Relaxed structures from a DFT study of the reaction O-H* + TiCp(NMe2)3 → O-Ti(C5H5)(NMe2)2* + HNMe2 (first ligand exchange) on hydroxylated α-Al2O3(0001), with 15.3 bridging OH per nm²

They can include metastable forms, forms that only their symmetry keeps from distorting, and reference structures, such as a clean host or a free molecule. Many lattices were held, and may come from another functional. Learned potentials proposed many of the starting structures, and made any amorphous part.

A slab (49 Al, 11 C, 44 H, 3 N, 84 O and 1 Ti atoms), relaxed in r2SCAN+rVV10 with the first 35 atoms held:
192
Lattice="12.5758 0 0 -6.2879 10.891 0 0 0 27.5" pbc="T T F"
Al 0.001 0 6
Al 8.085 1.556 6
Al 3.594 3.112 6
Al -0.897 4.668 6
Al 7.187 6.224 6
Al 2.696 7.78 6
Al -1.796 9.335 6
O 11.002 0.59 6.137
O 1.299 1.069 6.137
O 3.871 1.453 6.137
O 6.511 2.146 6.137
O 9.383 2.625 6.137
O -0.621 3.009 6.137
O 2.019 3.702 6.137
O 4.892 4.181 6.137
O 7.464 4.565 6.137
O -2.472 5.258 6.137
O 0.401 5.737 6.137
O 2.972 6.121 6.137
O 5.612 6.814 6.137
O -4.091 7.293 6.137
O -1.519 7.677 6.137
O 1.121 8.369 6.137
O 3.994 8.848 6.137
O 6.565 9.233 6.137
O -3.37 9.925 6.137
O -0.498 10.404 6.137
O 2.074 10.789 6.137
Al 5.391 1.038 7.002
Al 0.899 2.594 7.002
Al 8.984 4.149 7.002
Al 4.492 5.705 7.002
Al 0.001 7.261 7.002
Al -4.491 8.817 7.002
Al 3.594 10.373 7.002
Al 2.695 0.519 7.279
Al 10.78 2.075 7.279
Al 6.289 3.631 7.279
Al 1.798 5.187 7.28
Al -2.694 6.742 7.279
Al 5.39 8.299 7.279
Al 0.899 9.854 7.279
O 4.276 0.066 8.278
O 6.788 0.559 8.277
O 9.598 0.931 8.278
O -0.216 1.623 8.279
O 2.296 2.115 8.277
O 5.108 2.488 8.277
O 7.869 3.179 8.279
O 10.381 3.671 8.276
O 0.616 4.044 8.278
O 3.378 4.733 8.279
O 5.889 5.226 8.276
O 8.7 5.6 8.277
O -1.114 6.29 8.279
O 1.397 6.783 8.276
O 4.209 7.155 8.277
O 6.971 7.846 8.279
O -3.093 8.338 8.276
O -0.282 8.711 8.277
O 2.478 9.401 8.279
O 4.991 9.894 8.277
O -4.774 10.267 8.277
Al 3.595 3.109 9.15
Al -0.897 4.667 9.15
Al 7.187 6.222 9.149
Al 2.696 7.777 9.149
Al -1.794 9.334 9.148
Al 0.001 -0.001 9.151
Al 8.086 1.555 9.15
Al 5.389 1.037 9.607
Al 0.897 2.595 9.608
Al 8.982 4.151 9.607
Al 4.487 5.705 9.608
Al -0.002 7.261 9.607
Al -4.495 8.818 9.607
Al 3.59 10.373 9.607
O 8.36 0.12 10.463
O 11.186 0.478 10.466
O 1.11 0.964 10.462
O 3.871 1.678 10.457
O 6.696 2.034 10.464
O 9.196 2.518 10.459
O -0.621 3.234 10.461
O 2.204 3.588 10.467
O 4.707 4.076 10.463
O 7.464 4.79 10.462
O -2.287 5.147 10.463
O 0.214 5.631 10.464
O 2.964 6.341 10.454
O 5.799 6.7 10.462
O 8.297 7.188 10.463
O -1.522 7.9 10.459
O 1.303 8.257 10.47
O 3.804 8.742 10.458
O 6.562 9.457 10.461
O -3.186 9.813 10.461
O -0.684 10.298 10.461
Al 2.696 0.518 11.378
Al 10.78 2.075 11.382
Al 6.29 3.629 11.382
Al 1.796 5.181 11.397
Al -2.695 6.74 11.382
Al 5.388 8.296 11.381
Al 0.899 9.852 11.389
Al 12.553 0.021 11.721
Al 8.064 1.575 11.717
Al 3.574 3.133 11.716
Al -0.912 4.686 11.717
Al 7.163 6.245 11.716
Al 2.673 7.79 11.713
Al -1.819 9.356 11.712
O 4.219 7.312 12.534
O 6.939 0.442 12.604
H 4.824 0.6 12.641
O 9.605 1.103 12.566
O -0.424 1.547 12.624
O 2.457 1.991 12.603
H 0.325 2.171 12.641
O 5.116 2.656 12.565
O 7.666 3.098 12.623
O -2.057 3.562 12.588
H 8.425 3.708 12.64
O 0.62 4.225 12.583
O 3.174 4.649 12.625
O 6.051 5.107 12.616
O 8.706 5.775 12.571
O -1.315 6.217 12.617
O 1.555 6.665 12.612
H -0.557 6.831 12.595
O 6.761 7.766 12.626
O -2.944 8.224 12.603
H 7.514 8.384 12.645
O -0.282 8.886 12.57
O 2.28 9.316 12.628
O 5.138 9.777 12.605
H 3.037 9.93 12.642
O -4.768 10.435 12.563
O -2.219 10.876 12.619
H 3.919 5.275 12.651
H 7.318 0.167 13.443
H 2.882 1.691 13.412
H -1.681 3.301 13.433
H 6.486 4.801 13.418
H 1.931 6.366 13.449
H -2.549 7.96 13.439
H 5.527 9.477 13.431
H 9.771 1.381 13.467
H 5.275 2.933 13.468
H 0.786 4.511 13.491
H 8.852 6.072 13.47
H 4.37 7.526 13.454
H -0.167 9.166 13.48
H -4.597 10.698 13.468
H -0.583 6.913 14.69
H 1.535 8.535 14.697
H 1.473 2.678 14.853
H -0.58 3.242 14.963
H 5.095 7.538 15.092
H -1.13 4.896 15.316
H 4.931 5.105 15.289
H 3.59 8.476 15.296
H 2.811 3.622 15.488
C -0.114 7.328 15.574
C 1.014 8.178 15.58
C 1.777 3.334 15.68
C -0.482 4.088 15.662
N 0.907 4.505 15.735
C 4.236 7.727 15.759
N 3.527 6.496 16.05
C 4.506 5.433 16.251
H 1.74 2.749 16.615
H -0.868 3.727 16.63
Ti 1.696 6.095 16.569
H 4.671 8.167 16.673
H 4.062 4.573 16.754
H 5.337 5.786 16.881
C -0.455 7.042 16.917
C 1.364 8.424 16.934
H -1.249 6.387 17.25
H 2.201 9.017 17.279
C 0.454 7.726 17.758
H 0.471 3.994 18.321
N 2.097 5.32 18.301
H 3.715 6.601 18.681
H 0.469 7.694 18.839
C 1.143 4.503 19.015
C 3.01 5.964 19.219
H 1.652 3.736 19.619
H 0.525 5.098 19.712
H 3.585 5.218 19.791
H 2.481 6.593 19.959

A slab (49 Al, 11 C, 44 H, 3 N, 84 O and 1 Ti atoms), relaxed in r2SCAN+rVV10 with the first 35 atoms held:
192
Lattice="12.5758 0 0 -6.2879 10.891 0 0 0 27.5" pbc="T T F"
Al 0.001 0 6
Al 8.085 1.556 6
Al 3.594 3.112 6
Al -0.897 4.668 6
Al 7.187 6.224 6
Al 2.696 7.78 6
Al -1.796 9.335 6
O 11.002 0.59 6.137
O 1.299 1.069 6.137
O 3.871 1.453 6.137
O 6.511 2.146 6.137
O 9.383 2.625 6.137
O -0.621 3.009 6.137
O 2.019 3.702 6.137
O 4.892 4.181 6.137
O 7.464 4.565 6.137
O -2.472 5.258 6.137
O 0.401 5.737 6.137
O 2.972 6.121 6.137
O 5.612 6.814 6.137
O -4.091 7.293 6.137
O -1.519 7.677 6.137
O 1.121 8.369 6.137
O 3.994 8.848 6.137
O 6.565 9.233 6.137
O -3.37 9.925 6.137
O -0.498 10.404 6.137
O 2.074 10.788 6.137
Al 5.39 1.038 7.002
Al 0.899 2.594 7.002
Al 8.984 4.149 7.002
Al 4.492 5.705 7.002
Al 0.001 7.261 7.002
Al -4.49 8.817 7.002
Al 3.594 10.373 7.002
Al 2.695 0.52 7.278
Al 10.78 2.075 7.279
Al 6.289 3.631 7.279
Al 1.798 5.187 7.28
Al -2.694 6.742 7.28
Al 5.39 8.298 7.279
Al 0.899 9.854 7.278
O 4.276 0.067 8.278
O 6.788 0.56 8.276
O 9.599 0.932 8.277
O -0.216 1.623 8.28
O 2.296 2.115 8.277
O 5.107 2.488 8.277
O 7.87 3.178 8.279
O 10.382 3.671 8.278
O 0.616 4.044 8.279
O 3.377 4.734 8.28
O 5.889 5.227 8.276
O 8.701 5.599 8.278
O -1.113 6.29 8.281
O 1.397 6.782 8.277
O 4.209 7.154 8.278
O 6.971 7.845 8.28
O -3.093 8.338 8.277
O -0.282 8.711 8.276
O 2.479 9.401 8.279
O 4.991 9.894 8.276
O -4.774 10.267 8.277
Al 0.001 -0.001 9.148
Al 8.087 1.556 9.148
Al 3.594 3.111 9.15
Al -1.794 9.334 9.146
Al -0.895 4.667 9.154
Al 7.187 6.221 9.151
Al 2.695 7.777 9.15
Al 5.389 1.039 9.604
Al 0.897 2.597 9.609
Al 8.983 4.151 9.608
Al 4.486 5.706 9.609
Al -0.001 7.259 9.609
Al -4.494 8.816 9.606
Al 3.59 10.372 9.606
O 8.36 0.122 10.459
O 11.186 0.476 10.464
O 1.112 0.965 10.461
O 3.87 1.677 10.457
O 6.697 2.033 10.462
O 9.198 2.519 10.461
O -0.621 3.234 10.464
O 2.203 3.586 10.472
O 4.708 4.074 10.459
O 7.464 4.789 10.46
O -2.285 5.146 10.466
O 0.215 5.631 10.468
O 2.966 6.344 10.46
O 5.798 6.698 10.466
O 8.298 7.187 10.464
O -1.521 7.901 10.459
O 1.303 8.259 10.463
O 3.807 8.742 10.461
O 6.564 9.456 10.46
O -3.187 9.813 10.461
O -0.686 10.3 10.458
Al 2.695 0.519 11.372
Al 10.782 2.074 11.382
Al 6.292 3.629 11.381
Al 1.796 5.187 11.408
Al -2.692 6.74 11.383
Al 5.391 8.295 11.383
Al 0.897 9.852 11.381
Al 12.554 0.018 11.715
Al 8.064 1.576 11.714
Al 3.577 3.132 11.714
Al -0.912 4.688 11.725
Al 7.166 6.242 11.72
Al 2.673 7.794 11.715
Al -1.823 9.354 11.709
O 6.938 0.443 12.603
H 4.833 0.597 12.63
O 9.605 1.097 12.563
O -0.423 1.541 12.617
O 2.47 1.991 12.624
H 0.326 2.163 12.642
O 5.119 2.657 12.562
O 7.666 3.096 12.62
O -2.052 3.557 12.598
H 8.424 3.708 12.639
O 0.622 4.224 12.588
O 3.178 4.654 12.611
O 6.053 5.105 12.615
H 3.917 5.287 12.629
O 8.709 5.769 12.565
O -1.321 6.213 12.628
O 1.551 6.675 12.609
O 4.22 7.318 12.553
O 6.765 7.765 12.626
O -2.944 8.223 12.604
H 7.522 8.377 12.646
O -0.286 8.889 12.566
O 2.278 9.327 12.613
O 5.146 9.775 12.609
H 3.028 9.949 12.621
O -4.766 10.439 12.562
O -2.215 10.879 12.619
H -0.559 6.821 12.652
H 7.334 0.167 13.435
H 2.936 1.628 13.385
H -1.684 3.289 13.445
H 6.477 4.79 13.419
H -2.537 7.935 13.426
H 5.555 9.476 13.427
H 9.772 1.359 13.469
H 5.295 2.906 13.471
H 0.785 4.497 13.499
H 8.869 6.038 13.47
H 1.892 6.457 13.487
H 4.359 7.587 13.462
H -0.174 9.205 13.464
H -4.61 10.719 13.465
H -0.197 2.826 14.75
H 3.328 3.334 14.709
H 1.244 8.643 14.743
H 4.736 5.552 14.818
H 3.416 8.785 14.806
H -1.178 5.111 15.08
H 1.461 2.547 15.229
H 0.294 7.318 15.423
C 0.526 2.995 15.559
C 3.663 3.793 15.627
C 1.146 7.974 15.609
C 4.397 4.995 15.682
H 4.459 7.611 15.661
C 3.503 8.137 15.692
N 2.384 7.218 15.765
N 0.67 4.407 15.868
C -0.666 4.973 16.047
H 0.154 2.435 16.435
Ti 2.192 5.441 16.534
H 0.927 8.585 16.502
H -0.624 5.935 16.559
H 3.531 8.812 16.566
H -1.286 4.303 16.664
C 3.345 3.41 16.955
C 4.53 5.363 17.043
H 2.759 2.55 17.25
H 5.012 6.253 17.424
C 3.884 4.38 17.829
N 1.409 5.992 18.218
H 2.331 7.873 18.304
H 0.453 4.148 18.527
H 3.795 4.386 18.907
C 1.885 7.13 18.968
C 0.79 5.021 19.093
H 1.063 7.612 19.521
H -0.083 5.452 19.608
H 2.645 6.844 19.718
H 1.482 4.669 19.879

A slab (49 Al, 9 C, 37 H, 2 N, 84 O and 1 Ti atoms), relaxed in r2SCAN+rVV10 with the first 35 atoms held:
182
Lattice="12.5758 0 0 -6.2879 10.891 0 0 0 27.5" pbc="T T F"
Al 0.001 0 6
Al 8.085 1.556 6
Al 3.594 3.112 6
Al -0.897 4.668 6
Al 7.187 6.224 6
Al 2.696 7.78 6
Al -1.796 9.335 6
O 11.002 0.59 6.137
O 1.299 1.069 6.137
O 3.871 1.453 6.137
O 6.511 2.146 6.137
O 9.383 2.625 6.137
O -0.621 3.009 6.137
O 2.019 3.702 6.137
O 4.892 4.181 6.137
O 7.464 4.565 6.137
O -2.472 5.258 6.137
O 0.401 5.737 6.137
O 2.972 6.121 6.137
O 5.612 6.814 6.137
O -4.091 7.293 6.137
O -1.519 7.677 6.137
O 1.121 8.369 6.137
O 3.994 8.848 6.137
O 6.565 9.233 6.137
O -3.37 9.925 6.137
O -0.498 10.404 6.137
O 2.074 10.789 6.137
Al 5.391 1.038 7.002
Al 0.899 2.594 7.002
Al 8.984 4.149 7.002
Al 4.492 5.705 7.002
Al 0.001 7.261 7.002
Al -4.491 8.817 7.002
Al 3.594 10.373 7.002
Al 2.695 0.517 7.279
Al 10.779 2.073 7.28
Al 6.291 3.63 7.278
Al 1.797 5.19 7.277
Al -2.694 6.743 7.279
Al 5.39 8.298 7.279
Al 0.899 9.855 7.28
O 4.273 0.071 8.281
O 6.785 0.561 8.277
O 9.599 0.931 8.278
O -0.216 1.624 8.282
O 2.294 2.118 8.282
O 5.106 2.489 8.28
O 7.872 3.176 8.28
O 10.386 3.666 8.281
O 0.614 4.043 8.283
O 3.379 4.732 8.273
O 5.892 5.222 8.275
O 8.704 5.595 8.278
O -1.114 6.291 8.279
O 1.396 6.785 8.275
O 4.211 7.154 8.272
O 6.974 7.843 8.277
O -3.094 8.34 8.273
O -0.285 8.714 8.276
O 2.477 9.402 8.277
O 4.99 9.893 8.275
O -4.777 10.268 8.277
Al 3.596 3.116 9.139
Al -1.799 9.335 9.15
Al 8.087 1.552 9.154
Al -0.901 4.669 9.153
Al 7.194 6.218 9.15
Al 2.699 7.784 9.156
Al 6.284 10.887 9.151
Al 5.387 1.039 9.609
Al 0.896 2.59 9.602
Al 8.986 4.143 9.614
Al 4.503 5.711 9.595
Al -0.007 7.273 9.604
Al -4.496 8.809 9.607
Al 3.587 10.366 9.613
O 2.973 6.34 10.424
O 5.812 6.694 10.448
O 8.355 0.122 10.46
O 11.183 0.471 10.468
O 1.098 0.959 10.465
O 3.851 1.684 10.461
O 6.693 2.036 10.465
O 9.204 2.515 10.47
O -0.597 3.224 10.494
O 2.2 3.613 10.473
O 4.699 4.08 10.467
O 7.466 4.782 10.462
O -2.273 5.131 10.467
O 0.211 5.631 10.455
O 8.309 7.179 10.459
O -1.525 7.906 10.453
O 1.301 8.252 10.468
O 3.798 8.735 10.456
O 6.557 9.445 10.458
O -3.192 9.814 10.457
O -0.691 10.302 10.462
Al 1.802 5.251 11.316
Al 2.676 0.511 11.37
Al 10.786 2.063 11.404
Al 6.296 3.626 11.397
Al -2.678 6.734 11.383
Al 5.382 8.272 11.393
Al 0.898 9.852 11.389
Al 8.064 1.575 11.724
Al 3.586 3.128 11.693
Al -0.881 4.677 11.733
Al 7.177 6.237 11.716
Al 2.657 7.777 11.748
Al -1.826 9.367 11.717
Al 6.242 10.855 11.72
O 4.23 7.305 12.49
O 4.036 0.014 12.605
O 6.927 0.448 12.597
H 4.791 0.629 12.644
O 9.603 1.102 12.568
O 2.344 2.071 12.561
O 5.099 2.659 12.56
O 7.66 3.097 12.623
H 1.093 3.409 12.646
O -1.992 3.545 12.616
O 6.028 5.114 12.589
H 3.997 5.261 12.603
O 8.719 5.758 12.563
O -1.299 6.207 12.592
O 1.625 6.603 12.647
O 6.775 7.754 12.616
O -2.943 8.223 12.599
H 7.533 8.363 12.638
O -0.287 8.886 12.559
O 2.258 9.317 12.62
O 5.115 9.743 12.594
H 3.029 9.911 12.649
O -4.77 10.449 12.553
O -0.452 1.463 12.666
H 0.401 1.907 12.734
H 8.401 3.727 12.655
O 0.717 4.307 12.665
O 3.216 4.666 12.652
H -0.548 6.824 12.654
H 7.284 0.182 13.449
H -2.566 7.957 13.444
H 5.432 9.434 13.447
H 9.776 1.32 13.485
H 2.611 1.847 13.461
H 5.204 2.899 13.485
H -1.652 3.299 13.481
H 6.341 4.857 13.461
H 8.869 6.019 13.473
H 4.258 7.237 13.452
H -0.132 9.119 13.475
H -4.562 10.586 13.478
Ti 1.922 5.558 14.218
H 3.819 2 14.636
H 1.339 3.104 14.866
H -1.669 5.175 14.921
H 2.493 8.562 14.934
H -1.094 7.494 15.047
N 3.288 6.616 15.079
N 0.286 5.909 15.156
H 5.396 6.502 15.194
H 0.613 7.983 15.153
H -0.44 3.94 15.297
H 4.541 4.93 15.261
C 3.44 2.659 15.41
C 2.222 3.449 15.407
H 4.182 8.493 15.428
C -0.752 4.968 15.496
C -0.117 7.248 15.501
C 3.205 7.991 15.533
C 4.499 5.978 15.569
C 4.06 2.799 16.635
H -1.005 5.025 16.567
H -0.225 7.374 16.591
H 2.928 8.052 16.597
C 2.125 3.992 16.744
H 4.536 5.986 16.667
H 5.006 2.352 16.921
H 1.312 4.597 17.118
C 3.253 3.638 17.455
H 3.491 3.953 18.464

A slab (49 Al, 9 C, 37 H, 2 N, 84 O and 1 Ti atoms), relaxed in r2SCAN+rVV10 with the first 35 atoms held:
182
Lattice="12.5758 0 0 -6.2879 10.891 0 0 0 27.5" pbc="T T F"
Al 0.001 0 6
Al 8.085 1.556 6
Al 3.594 3.112 6
Al -0.897 4.668 6
Al 7.187 6.224 6
Al 2.696 7.78 6
Al -1.796 9.335 6
O 11.002 0.59 6.137
O 1.299 1.069 6.137
O 3.871 1.453 6.137
O 6.511 2.146 6.137
O 9.383 2.625 6.137
O -0.621 3.009 6.137
O 2.019 3.702 6.137
O 4.892 4.181 6.137
O 7.464 4.565 6.137
O -2.472 5.258 6.137
O 0.401 5.737 6.137
O 2.972 6.121 6.137
O 5.612 6.814 6.137
O -4.091 7.293 6.137
O -1.519 7.677 6.137
O 1.121 8.369 6.137
O 3.994 8.848 6.137
O 6.565 9.233 6.137
O -3.37 9.925 6.137
O -0.498 10.404 6.137
O 2.074 10.789 6.137
Al 5.391 1.038 7.002
Al 0.899 2.594 7.002
Al 8.984 4.149 7.002
Al 4.492 5.705 7.002
Al 0.001 7.261 7.002
Al -4.491 8.817 7.002
Al 3.594 10.373 7.002
Al 2.695 0.517 7.278
Al 10.779 2.073 7.279
Al 6.291 3.63 7.278
Al 1.797 5.19 7.279
Al -2.694 6.743 7.278
Al 5.39 8.298 7.279
Al 0.9 9.854 7.28
O 4.273 0.072 8.279
O 6.786 0.56 8.275
O 9.599 0.93 8.277
O -0.216 1.624 8.281
O 2.294 2.118 8.283
O 5.105 2.49 8.28
O 7.873 3.175 8.278
O 10.387 3.666 8.279
O 0.615 4.042 8.283
O 3.377 4.733 8.277
O 5.891 5.223 8.275
O 8.705 5.596 8.274
O -1.113 6.291 8.277
O 1.399 6.784 8.279
O 4.21 7.154 8.277
O 6.973 7.843 8.277
O -3.095 8.34 8.271
O -0.284 8.714 8.275
O 2.478 9.401 8.28
O 4.99 9.892 8.275
O -4.778 10.268 8.277
Al 3.595 3.116 9.142
Al 7.195 6.217 9.146
Al -1.798 9.336 9.147
Al 6.284 10.888 9.149
Al 8.088 1.55 9.151
Al -0.9 4.67 9.151
Al 2.699 7.784 9.168
Al 5.386 1.04 9.608
Al 0.897 2.591 9.604
Al 8.989 4.141 9.609
Al 4.5 5.711 9.597
Al -0.005 7.272 9.605
Al -4.497 8.811 9.605
Al 3.586 10.363 9.614
O 2.98 6.342 10.445
O -1.527 7.908 10.447
O 8.356 0.12 10.46
O 11.183 0.47 10.467
O 1.098 0.959 10.465
O 3.853 1.688 10.464
O 6.695 2.035 10.46
O 9.205 2.513 10.467
O -0.6 3.222 10.492
O 2.198 3.613 10.479
O 4.7 4.083 10.467
O 7.47 4.783 10.452
O -2.275 5.13 10.461
O 0.211 5.628 10.454
O 5.807 6.691 10.455
O 8.307 7.18 10.454
O 1.302 8.25 10.472
O 3.797 8.735 10.466
O 6.555 9.444 10.457
O -3.193 9.817 10.454
O -0.691 10.304 10.457
Al 1.797 5.251 11.336
Al 2.676 0.515 11.371
Al 10.786 2.061 11.401
Al 6.301 3.625 11.38
Al -2.678 6.737 11.375
Al 5.377 8.27 11.389
Al 0.898 9.851 11.388
Al 8.066 1.57 11.721
Al 3.588 3.136 11.701
Al -0.889 4.675 11.726
Al 7.18 6.238 11.71
Al -1.828 9.371 11.712
Al 6.241 10.854 11.716
Al 2.645 7.77 11.776
O 4.227 7.295 12.532
O -0.289 8.891 12.545
O 4.034 0.014 12.605
O 6.929 0.447 12.595
O 9.606 1.099 12.565
O 2.348 2.069 12.567
O 5.109 2.659 12.556
O 7.668 3.094 12.617
O -1.998 3.544 12.615
H 8.418 3.714 12.643
O 6.062 5.097 12.59
H 3.943 5.297 12.614
O 8.723 5.761 12.557
O -1.301 6.211 12.576
H -0.544 6.822 12.628
O 6.772 7.753 12.612
O -2.949 8.227 12.587
H 7.527 8.366 12.631
O 2.255 9.314 12.635
O 5.119 9.738 12.601
O -4.772 10.448 12.553
H 4.788 0.63 12.653
O -0.452 1.462 12.663
H 0.405 1.901 12.727
H 1.076 3.41 12.667
O 0.695 4.305 12.671
O 3.198 4.66 12.664
O 1.616 6.591 12.657
H 3.022 9.913 12.664
H 7.285 0.179 13.446
H 6.464 4.804 13.414
H -2.589 7.969 13.441
H 5.471 9.457 13.45
H 9.773 1.323 13.482
H 2.615 1.837 13.466
H 5.244 2.937 13.465
H -1.649 3.298 13.476
H 8.874 6.029 13.465
H 4.333 7.46 13.471
H -0.127 9.119 13.46
H -4.563 10.592 13.477
Ti 1.809 5.528 14.266
H 4.787 5.501 14.478
H 3.824 2.335 14.596
H -1.11 7.58 14.76
H 1.182 2.974 14.858
H -1.789 5.265 14.896
H 0.614 7.999 14.965
N 0.174 5.958 15.152
C 4.527 6.105 15.344
H 5.14 7.027 15.319
C -0.189 7.343 15.318
C 3.336 2.863 15.405
C 2.001 3.437 15.413
H -0.617 4.035 15.436
N 3.11 6.406 15.376
C -0.906 5.085 15.532
H 4.817 5.548 16.246
H -0.382 7.582 16.376
H 3.297 8.158 16.541
C 3.916 3.051 16.64
H -1.205 5.247 16.579
C 2.83 7.16 16.585
H 1.763 7.282 16.75
C 1.807 3.894 16.774
H 4.925 2.767 16.917
H 0.905 4.339 17.168
C 2.971 3.702 17.487
H 3.243 6.637 17.46
H 3.143 4.001 18.514

A slab (49 Al, 9 C, 37 H, 2 N, 84 O and 1 Ti atoms), relaxed in r2SCAN+rVV10 with the first 35 atoms held:
182
Lattice="12.5758 0 0 -6.2879 10.891 0 0 0 27.5" pbc="T T F"
Al 0.001 0 6
Al 8.085 1.556 6
Al 3.594 3.112 6
Al -0.897 4.668 6
Al 7.187 6.224 6
Al 2.696 7.78 6
Al -1.796 9.335 6
O 11.002 0.59 6.137
O 1.299 1.069 6.137
O 3.871 1.453 6.137
O 6.511 2.146 6.137
O 9.383 2.625 6.137
O -0.621 3.009 6.137
O 2.019 3.702 6.137
O 4.892 4.181 6.137
O 7.464 4.565 6.137
O -2.472 5.258 6.137
O 0.401 5.737 6.137
O 2.972 6.121 6.137
O 5.612 6.814 6.137
O -4.091 7.293 6.137
O -1.519 7.677 6.137
O 1.121 8.369 6.137
O 3.994 8.848 6.137
O 6.565 9.233 6.137
O -3.37 9.925 6.137
O -0.498 10.404 6.137
O 2.074 10.789 6.137
Al 5.391 1.038 7.002
Al 0.899 2.594 7.002
Al 8.984 4.149 7.002
Al 4.492 5.705 7.002
Al 0.001 7.261 7.002
Al -4.491 8.817 7.002
Al 3.594 10.373 7.002
Al 2.695 0.517 7.278
Al 10.779 2.073 7.28
Al 6.291 3.63 7.278
Al 1.796 5.19 7.279
Al -2.694 6.743 7.279
Al 5.39 8.298 7.279
Al 0.899 9.855 7.279
O 4.272 0.071 8.279
O 6.786 0.561 8.275
O 9.599 0.931 8.276
O -0.216 1.624 8.282
O 2.294 2.117 8.281
O 5.106 2.488 8.279
O 7.873 3.176 8.279
O 10.388 3.666 8.281
O 0.615 4.043 8.284
O 3.377 4.733 8.276
O 5.891 5.223 8.274
O 8.705 5.596 8.275
O -1.112 6.291 8.28
O 1.396 6.785 8.277
O 4.209 7.154 8.275
O 6.974 7.843 8.276
O -3.093 8.339 8.273
O -0.285 8.714 8.276
O 2.477 9.402 8.279
O 4.99 9.892 8.274
O -4.777 10.267 8.277
Al 3.595 3.115 9.139
Al 7.193 6.218 9.147
Al -1.798 9.337 9.148
Al 8.089 1.552 9.151
Al -0.899 4.669 9.154
Al 2.699 7.784 9.161
Al 6.284 10.886 9.15
Al 5.386 1.042 9.608
Al 0.898 2.588 9.605
Al 8.989 4.144 9.611
Al 4.498 5.712 9.598
Al -0.005 7.271 9.604
Al -4.498 8.811 9.608
Al 3.589 10.365 9.612
O 2.965 6.345 10.435
O 8.358 0.125 10.457
O 11.183 0.471 10.462
O 1.101 0.956 10.463
O 3.852 1.685 10.463
O 6.696 2.037 10.462
O 9.208 2.518 10.47
O -0.594 3.226 10.498
O 2.197 3.608 10.477
O 4.703 4.075 10.46
O 7.47 4.784 10.454
O -2.271 5.13 10.462
O 0.217 5.63 10.463
O 5.807 6.694 10.451
O 8.309 7.179 10.456
O -1.522 7.907 10.455
O 1.298 8.254 10.472
O 3.795 8.735 10.46
O 6.554 9.441 10.459
O -3.192 9.814 10.457
O -0.691 10.307 10.457
Al 1.809 5.243 11.337
Al 2.676 0.512 11.377
Al 10.79 2.062 11.404
Al 6.3 3.629 11.384
Al -2.679 6.733 11.379
Al 5.373 8.269 11.402
Al 0.9 9.861 11.38
Al 8.069 1.579 11.721
Al 3.588 3.133 11.693
Al -0.882 4.673 11.731
Al 7.18 6.241 11.71
Al -1.826 9.369 11.715
Al 6.241 10.85 11.714
Al 2.644 7.784 11.759
O 4.213 7.306 12.508
O 4.036 0.01 12.606
O 6.936 0.454 12.601
H 4.785 0.63 12.648
O 9.607 1.107 12.567
O -0.448 1.463 12.645
O 2.358 2.067 12.572
O 5.101 2.653 12.557
O 7.659 3.099 12.621
O -1.99 3.549 12.623
O 3.216 4.687 12.611
O 6.038 5.11 12.572
H 3.983 5.296 12.568
O 8.722 5.757 12.556
O -1.294 6.208 12.58
H -0.543 6.827 12.581
O 6.771 7.751 12.618
O -2.941 8.221 12.593
H 7.521 8.369 12.642
O -0.279 8.907 12.554
O 2.256 9.325 12.625
O 5.111 9.743 12.593
O -4.774 10.446 12.556
H 0.41 1.899 12.713
H 1.073 3.439 12.74
H 8.4 3.73 12.652
O 0.71 4.34 12.698
O 1.598 6.615 12.675
H 3.033 9.911 12.655
H 7.327 0.173 13.434
H 6.369 4.852 13.436
H -0.107 9.203 13.449
H 9.781 1.33 13.483
H 2.59 1.844 13.484
H 5.288 2.814 13.483
H -1.659 3.317 13.495
H 8.887 6.001 13.468
H 4.205 7.257 13.473
H -2.597 7.969 13.454
H 5.418 9.451 13.455
H -4.593 10.615 13.482
Ti 1.81 5.647 14.285
H -0.712 7.615 14.344
H 2.914 3.467 14.389
H 0.243 2.805 14.65
H 4.7 4.875 14.905
H 5.486 6.469 14.978
N 3.367 6.488 15.109
C 2.305 3.506 15.285
C 0.984 2.933 15.426
C 4.649 5.863 15.368
C -0.559 7.312 15.373
N 0.525 6.371 15.477
H 2.356 8.274 15.573
H 4.122 8.41 15.561
H -1.499 6.873 15.746
C 3.278 7.749 15.824
H -0.36 8.204 15.992
H 4.812 5.737 16.449
C 2.918 3.412 16.584
C 0.799 2.6 16.758
H 3.935 3.691 16.823
C 0.698 5.975 16.868
H 3.322 7.601 16.915
H 1.566 5.327 17
H -0.116 2.21 17.189
H -0.181 5.421 17.224
C 1.999 2.879 17.468
H 0.822 6.867 17.501
H 2.159 2.713 18.527
